| Crystal | Symmetry | Case | Theory | Remark | Result |
|---|---|---|---|---|---|
| β-silver(I) telluride | P21/c | Pb_Ag defect (8-fold site), 6.25% Pb doping | DFT (r2SCAN) | - | lattice parameter a 8.065 Å; b lattice parameter 4.521 Å; cell parameter along the c axis 9.233 Å; average of the 8 shortest interatomic distances from the doping site 3.210 Å; lattice volume change on a per-atom basis 3.418 % |
| P-copper tungsten sulfide | - | free-standing 2D crystal, 1-layer slab | vdW-DF-cx | - | computed min. direct gap 1.947 eV |
| ordered In0.5Ga0.5P0.5As0.5 | R3m | neutral Ga_In defect, supercell size: 28 atoms | PBE+D3(BJ) | - | computed electronic gap between occupied and empty levels 0.128 eV |
| TaNbCS | Imm2 | - | DFT-PBEsol | - | lattice parameter a 3.041 Å; b lattice parameter 3.148 Å; cell parameter along the c axis 10.99 Å; crystallographic density D_x 10.03 g/cc; mean NN distance 2.319 Å; separation of the closest pair of atoms 2.247 Å |
| monoclinic hafnium dioxide(001) slab | - | 5.2-Å-thick slab | HSE06@PBE | - | ionization potential 8.32 eV |
| PdPt3GeSi3 | Pm | - | DFT (LDA) | - | electronic density of states near the Fermi level (within about 0.4 eV) 0.254 states/eV per atom |
| omega-phase hafnium(0001) slab | - | 7.1-Å-thick slab | DFT-PBE | doubtful: it includes the strain energy of another functional's geometry | surface energy σ 1.68 J m-2 |
| SnMoS2Se2 | P3m1 | Sb substituting for Sn, 1 in 4 | PBE+D3(BJ) | - | lattice parameter a 3.381 Å; cell parameter along the c axis 12.84 Å; average of the 6 shortest interatomic distances from the doping site 2.770 Å; lattice volume change on a per-atom basis 2.117 % |
| TiVSi4(010) slab | Amm2 | 5.2-Å-thick slab | optB88-vdW | - | vacuum work function 4.84 eV |
| Ba3In2O5F2 | I4/mmm | Pb substituting for In, 1 in 4 | DFT (r2SCAN) | doubtful: it includes the strain energy of another functional's geometry | substitution energy E_sub 2.64 eV |
| Ga3BP4 | P-43m | - | DFT (LDA) | doubtful: it includes the strain energy of another functional's geometry | enthalpy of formation -0.27 eV atom⁻¹ |
| Cd2ZnTe3 | P3m1 | - | PET-MAD-S 1.6+D3(BJ) (machine-learned potential) | - | enthalpy of formation -0.53 eV atom⁻¹ |